[r2SCAN+rVV10] Ge(100)-(2×1) with two H per dimer, one on each dimer atom, SiH2Cl2 adsorbed, 1.28 nm² cell: nearest-neighbor distance from the molecule's Si to surface H = 2.96 Å
[r2SCAN+rVV10] Si(110) covered by a monolayer of hydrogen (one atom bound to each uppermost Si), SiHCl3 adsorbed, 1.25 nm² cell: nearest-neighbor distance from the molecule's Si to surface H = 3.22 Å